Simulation summary

| Formula | System | Functional | Mean length of the As atom's bonds to the host (in the second atomic layer (a fourfold site)) [Å] | Mean length of the As atom's bonds to the host (in the second atomic layer (a threefold site)) [Å] | ⟨d(As–host)⟩, layer 4 [Å] | Average As–host bond length for As in the sixth atomic layer [Å] |
|---|---|---|---|---|---|---|
| bare InP(111)A-(2×2) | neutral As atom on P's site, cell cross-section 1.80 nm² parallel to the surface | r2SCAN+rVV10 | 2.67 | 2.62 | 2.64 | 2.62 |